{"compound": "RhGdTe", "space_group": "F-43m", "method": "hybrid DFT (HSE06)", "theoretical energy gap [eV]": 0.78}
{"compound": "MnCrTi", "space_group": "Amm2", "method": "DFT (r2SCAN)", "theoretical energy gap [eV]": 0.00}
{"compound": "tetragonal yttrium disilicide", "method": "DFT (r2SCAN)", "theoretical energy gap [eV]": 0.00, "measured": "YSi2 (phase not stated): band gap 0 eV (metallic, no gap)"}
{"compound": "CaBe2Ge2-type Ni2ThP2", "method": "r2SCAN+rVV10", "theoretical energy gap [eV]": 0.00}